Ta substituting for Ru at the Σ5 (310)[001] symmetric tilt grain boundary in CsCl-type RuAl, 1.18 solute atoms per nm² / RPBE (remark: not checked against measurements) / segregation energy relative to the equivalent site in bulk RuAl (negative if bound), most stable site: -1.31 eV